First-principles data

Compound  Space group  System  Theory  Remark  Result
monoclinic Y3Cu4Si2  C2/m  -  DFT-PBEsol  without LO-TO splitting  top zone-centre optical mode 343 cm^-1
tetragonal Ge3Si2C(100) surface  I-4m2  hydrogen-terminated film, 7.4 Å thick  DFT (LDA)  doubtful: it includes the strain energy of another functional's geometry  excess energy per unit surface area vs. the bulk and free H2 molecules -0.275 J/m^2
rhombohedral sodium zirconium chloride (Na2ZrCl6)  R-3  -  r2SCAN+D3(BJ)  -  direction-averaged hole mass mh (harmonic mean) 1.281 mₑ
tetragonal Cu3AsSe4  I-42m  Ir_Cu center (site 2 of 2), 1 in every 12 substituted  DFT-PBEsol  -  substitution energy 1.1 eV
tetragonal Mn5ZnGa2(100) surface  I4/mmm  7.5 Å thick  DFT-PBEsol  doubtful  max. atomic spin moment ms 3.072 μ_B
triclinic Be2GeSiAs2P2  P1  -  MACE-MPA-0+D3(BJ) (machine-learned potential)  -  G_VRH 49.23 GPa; E_Hill 125.9 GPa; highest Γ-point phonon frequency of the simulation cell 588.3 cm^-1; E_mix (ref. Be2GeSiP4 and Be2GeSiAs4, both I-4) -4.464 meV atom⁻¹; Voigt-Reuss-Hill Poisson ratio ν_VRH 0.279; polycrystalline longitudinal elastic wave velocity vl 6.448 km/s
tetragonal Hf4ZnGa(101) surface  P4/mcc  6.1 Å thick  hybrid DFT (HSE06)  -  computed energy gap 0.0 eV
Ti3MoRh2  P4/mmm  Mn substituting for Ti (8-fold site), 1 in 12  DFT-PBEsol  -  density of electronic states g(E) within roughly 0.4 eV on either side of the Fermi level 0.720 states/eV per atom; near-EF spin polarization 0.60 %; total magnetic moment per cell 4.658 μ_B; max. atomic spin moment ms 3.763 μ_B
SnGeSSe3  Cm  sheet, 1 layer  DFT (LDA)  doubtful  electron affinity χ 5.6 eV
rhombohedral LiLuSe2  R-3m  -  SOGGA  -  cell volume per atom 21 A^3/atom
trigonal MgBe2P2  P-3m1  -  BLYP  doubtful: it includes the strain energy of another functional's geometry  enthalpy of formation -0.6 eV atom⁻¹
InAlSb2  P-4m2  -  hybrid DFT (HSE06)  -  computed largest energy gap near the Fermi level 1.139 eV; computed highest occupied to lowest unoccupied eigenvalue gap 1.139 eV
Nb4Al2CN  P-3m1  -  DFT (r2SCAN)  -  density of electronic states g(E) within roughly 0.4 eV on either side of the Fermi level 0.331 states/eV per atom
La3P2  R-3m  (11-20) surface, 8.3 Å film  DFT (r2SCAN)  -  work function 2.6 eV
Ca2AgIn  -  film with its surfaces parallel to the (100) planes, approximately 10 Å thick, {110} in cubic notation, with strontium replacing the outermost calcium  DFT-PBEsol  -  average distance from each atom to its closest neighbor 3.126 angstrom; vertical distance between the top and bottom atoms 8.780 angstrom; separation between a replacement atom and the closest atom in the rest of the thin film 3.284 angstrom
tetragonal tetratantalum hafnium pentacarbide (HfTa4C5)  I4/mmm  (110)-oriented surface, 8.9 Å thick  PET-OMat-S (machine-learned potential)  -  surface energy σ 1.2 J/m^2